DFT results

Q: What does PBEsol give for tetragonal scandium niobate (ScNbO4) (P-4m2) (remark: doubtful)?
A: The conduction-band effective mass is 0.59 m₀.

Q: What does LDA give for α-alumina (R-3c) (-3.6% biaxial strain in the (0001) plane)?
A: The conduction-band effective mass is 0.42 m₀.

Task: estimate the LDA result for 4H-zinc sulfide (P6_3mc) (+1.5% biaxial strain in the (0001) plane, other dimensions held).
Answer: conduction-band effective mass 0.16 m₀
When unstrained ZnS (phase not stated) is measured, the electron mass is 0.28 m_e (at Γ).

Q: What does PBE give for tetragonal Ba4PbTi5O15 (P4/mmm) (-1% uniaxial strain along [110])?
A: The conduction-band effective mass is 0.65 m₀.

Q: What does PBEsol give for Sc2O3 (C2/m) (-3.6% uniaxial strain along [001])?
A: The conduction-band effective mass is 2.94 m₀.

Task: estimate the r2SCAN result for Rb6ClBr5 (C2/m) (+0.5% biaxial strain in the (100) plane).
Answer: conduction-band effective mass 0.34 m₀

Task: estimate the PBEsol result for ZrTiO4 (Cmmm) (+1% biaxial strain in the (001) plane) (remark: doubtful).
Answer: conduction-band effective mass 0.87 m₀

Task: estimate the PBE result for monoclinic InGaAlP3 (Cm) (+1.5% biaxial strain in the (100) plane).
Answer: conduction-band effective mass 0.11 m₀

Task: estimate the r2SCAN+rVV10 result for Pb3SO6 (Cmcm).
Answer: conduction-band effective mass 0.75 m₀

Task: estimate the LDA result for monoclinic ordered Ge0.5Si0.5O2 (C2).
Answer: conduction-band effective mass 0.58 m₀

Q: What does PBEsol+D3 give for monoclinic InGa2Al3P6 (Cm) (-0.8% uniaxial strain along [001]) (remark: doubtful)?
A: The conduction-band effective mass is 0.35 m₀.

Q: What does PBEsol give for beta-quartz silica?
A: The conduction-band effective mass is 0.52 m₀.
Measurements on SiO2 (amorphous) find an electron mass of 0.5 m_e (film, tunnelling effective mass, thermally grown thin oxide, Fowler-Nordheim tunnelling).

Q: What does WC give for Hf3N4 (Fd-3m)?
A: The conduction-band effective mass is 0.25 m₀.

Q: What does BLYP give for beta-Ge3N4 (P63/m) (-1% biaxial strain in the (0001) plane)?
A: The conduction-band effective mass is 0.24 m₀.

Q: What does PBEsol give for ferroelectric LiNbO3 (R3c) (at 1.5 GPa) (remark: doubtful)?
A: The conduction-band effective mass is 1.06 m₀.

Q: What does GFN1-xTB (tight binding) give for monoclinic SnSi5C6 (Cm) (-1.2% biaxial strain in the (001) plane)?
A: The conduction-band effective mass is 0.44 m₀.

Q: What does TPSS give for monoclinic YGaO3 (C2/m)?
A: The conduction-band effective mass is 0.39 m₀.

Q: What does r2SCAN give for orthorhombic magnesium sulfate (MgSO4) (Cmcm) (-1.5% biaxial strain in the (001) plane, other dimensions held)?
A: The conduction-band effective mass is 0.49 m₀.

Task: estimate the PBEsol result for monoclinic ordered In0.5Ga0.25Al0.25N (Cm) (+1.5% uniaxial strain along [100]).
Answer: conduction-band effective mass 0.08 m₀

Q: What does PBEsol give for monoclinic ordered Sn0.5Ge0.25Si0.25N (Cm)?
A: The conduction-band effective mass is 0.29 m₀.

Q: What does LDA give for rhombohedral LaSb5O12 (R-3m) (+1% biaxial strain in the (0001) plane)?
A: The conduction-band effective mass is 1.26 m₀.

Task: estimate the r2SCAN result for anti-CdCl2-type cesium oxide (-2.25% biaxial strain in the (0001) plane, other dimensions held).
Answer: conduction-band effective mass 0.38 m₀

Q: What does r2SCAN give for defect chalcopyrite zinc thiogallate (-2% biaxial strain in the (001) plane)?
A: The conduction-band effective mass is 0.25 m₀.

Task: estimate the PBEsol result for double perovskite Rb2NaInF6.
Answer: conduction-band effective mass 0.55 m₀